Within GGA-PBEsol, LaAgSi (I4₁md, tetragonal) ((001) plane strained biaxially by +2.4%) is found to have a density of states within about 0.2 eV of the Fermi level of 0.817 states/eV per atom, an energy relative to the unstrained cell of 9.011 meV/atom and a mean in-plane stress, positive in tension of 2.549 GPa.
Within rev-vdW-DF2, V₂Sn (I4/mmm, tetragonal) is found to have a density of states within about 0.2 eV of the Fermi level of 0.682 states/eV per atom and a mean Fermi velocity of 3.209 10⁵ m/s.
ZnAl₂B₆ (P6/mmm, hexagonal) (keeping the MgAl₂B₆ lattice) was studied in HSE12s+SOC, where its density of states within about 0.2 eV of the Fermi level equals 0.082 states/eV per atom.
2H-TaS₂ ((0001) in-plane biaxial strain of +3%, no out-of-plane cell relaxation) was studied in HSEsol, where its density of states within about 0.2 eV of the Fermi level equals 0.696 states/eV per atom.
Within r2SCAN-L, TiZrTaSe6 (P3m1) (+0.75% biaxial strain in the (0001) plane) is found to have a density of states within about 0.2 eV of the Fermi level of 0.396 states/eV per atom.
Within PBEsol+U, AuInGeO₄ (I-4, tetragonal) (keeping the AgInGeO₄ lattice) is found to have a density of states within about 0.2 eV of the Fermi level of 0.431 states/eV per atom.
Nb₅In (P-62m, hexagonal) was studied in GGA-PBEsol, where its density of states within about 0.2 eV of the Fermi level equals 1.284 states/eV per atom, its Drude plasma energy (mean over directions) equals 3.940 eV, its Drude plasma energy (in the basal plane) equals 4.052 eV, its Drude plasma energy (along c) equals 3.706 eV, its resistivity times mean free path, ρλ (mean over directions) equals 9.842 10⁻¹⁶ Ω m² and its resistivity times mean free path, ρλ (in the basal plane) equals 10.15 10⁻¹⁶ Ω m².
GaSi₅ (P-3m1, trigonal) was studied in HSE, where its density of states within about 0.2 eV of the Fermi level equals 0.382 states/eV per atom.
Within TASK, ZrTiAu (I4mm, tetragonal) is found to have a density of states within about 0.2 eV of the Fermi level of 0.416 states/eV per atom and a mean Fermi velocity of 4.110 10⁵ m/s.
Sn₂Ge₃C (P3m1, trigonal) ((10-10) plane strained biaxially by +1.2%) was studied in GGA-PBEsol, where its density of states within about 0.2 eV of the Fermi level equals 0.129 states/eV per atom, its energy relative to the unstrained cell equals 2.942 meV/atom and its mean in-plane stress, positive in tension equals 1.714 GPa.
Within DFT-LDA, HfZr₂Pd (P4/mmm, tetragonal) is found to have a density of states within about 0.2 eV of the Fermi level of 0.816 states/eV per atom and a mean Fermi velocity of 3.658 10⁵ m/s.
Within v2-sregTM, SrYAu₂Ga₂ (P-3m1, trigonal) is found to have a density of states within about 0.2 eV of the Fermi level of 0.496 states/eV per atom.